1. Y3AlSe2(001) [Immm, orthorhombic], thickness t = 6.3 Å: r2SCAN (remark: doubtful: the average over energy may be far from the value at the Fermi level itself, and can even change the other way) density of electronic states g(E) within roughly 0.2 eV on either side of the Fermi level 0.364 states/eV per atom
2. Co8Al(101) [I4/mmm, tetragonal], thickness t = 9.4 Å: HSE06 density of electronic states g(E) within roughly 0.2 eV on either side of the Fermi level 0.163 states/eV per atom, spin polarisation of the electronic states near the Fermi level 58.82 %, largest local spin magnetic moment μ_spin 2.208 μ_B
3. Rh3Al(100) [I4/mmm, tetragonal], thickness t = 5.7 Å: HSE06 density of electronic states g(E) within roughly 0.2 eV on either side of the Fermi level 0.562 states/eV per atom
4. Zr2CoGe(001) [P21/m, monoclinic], thickness t = 20.6 Å: vdW-DF-cx density of electronic states g(E) within roughly 0.2 eV on either side of the Fermi level 0.933 states/eV per atom
5. Sc3SnO(100) [P4/mbm, tetragonal], thickness t = 12.3 Å: optB86b-vdW density of electronic states g(E) within roughly 0.2 eV on either side of the Fermi level 1.067 states/eV per atom
6. LaPdAuGe2, (100) film, about 9 Å thick (on the ordered crystal's own axes), with Cd for the outermost Au: MS-PBEl (remark: doubtful) density of electronic states g(E) within roughly 0.2 eV on either side of the Fermi level 0.486 states/eV per atom
7. Ca3Au4Ge2(001) [C2/m, monoclinic], thickness t = 15.9 Å: SOGGA density of electronic states g(E) within roughly 0.2 eV on either side of the Fermi level 0.492 states/eV per atom
8. FePd2Zn, (110) film, about 8 Å thick, with In for the outermost Zn: vdW-DF-cx (remark: doubtful) density of electronic states g(E) within roughly 0.2 eV on either side of the Fermi level 0.617 states/eV per atom, spin polarisation of the electronic states near the Fermi level -55.78 %